Simulation summary

compound & symmetry & system & theory & conduction-band effective mass [m_e] \\
\hline
Al$_{6}$BAs$_{7}$ & R3m & +2.25% biaxial strain in (0001), no Poisson relaxation & DFT (r2SCAN) & 0.10 \\